| formula | symmetry | system | functional | remark | result |
|---|---|---|---|---|---|
| (001) monoclinic SrVHTeO6 surface | P21/c, #14 | top layer O, then O and Sr, from the bulk band edges | r2SCAN | - | EA 3.44 eV |
| Ti3Ga0.75Ge0.25C2 | P63/mmc | random alloy | r2SCAN | - | V/N 12.4 Å3/atom |
| monoclinic iodosyl sulfate (SI2O6) | C2/c, #15 | hydrogen in an interstitial position, assuming phase equilibrium with the bulk decomposition products | r²SCAN+rVV10 with HSE06 band edges | - | energy of formation for net charge +1 with the electron chemical potential at the VBM -0.44 eV; energy of formation for net charge 0 with the electron chemical potential at the VBM 1.75 eV; energy of formation for net charge -1 with the electron chemical potential at the VBM 3.41 eV |
| (111) L12 NbZn3 surface | - | top layer NbZn3, then NbZn3 | r2SCAN | - | mean of the two principal surface stresses (tension positive) 1.2 N/m |
| orthorhombic InSn2SbTe5 | Cmc21, #36 | - | r²SCAN+rVV10 | - | E_exf (unrelaxed layer) 46.3 meV/Å²; interlayer distance in the bulk crystal 9.72 Å; minimum interatomic separation between neighbouring layers 3.69 Å |
| chalcopyrite-type CuPN2 | - | nitrogen vacancy defect | r²SCAN with HSE06 band edges | further charges may be stable | unpaired electron number in the q = 0 state 1; unpaired electron number in the q = -1 state 0.00 |
| (110) Heusler Fe2VAl surface | - | top layer Fe2VAl, then Fe2VAl | r2SCAN | - | workfunction 4.78 eV |
| (100) bismuth platinate pyrochlore surface | - | top layer a half layer of Bi2Pt2, then O, from the bulk band edges | HSE06 | - | EA 3.03 eV |